First-principles data

gaseous Ta(NtBu)F, name: (tert-butylimido)fluorotantalum by binary-encounter-Bethe (BEB) theory on Hartree-Fock orbitals with an ωB97M-V threshold (remark: not checked against measurements; Hartree-Fock's electronic state may differ from DFT's; spin-contaminated) -> total ionisation cross section σ_ion for 8 eV electrons 0.216 Å², total ionisation cross section σ_ion for 10 eV electrons 0.883 Å², total ionisation cross section σ_ion for 12 eV electrons 1.75 Å², total ionisation cross section σ_ion for 15 eV electrons 3.42 Å², total ionisation cross section σ_ion for 20 eV electrons 7.18 Å², total ionisation cross section σ_ion for 30 eV electrons 12.7 Å²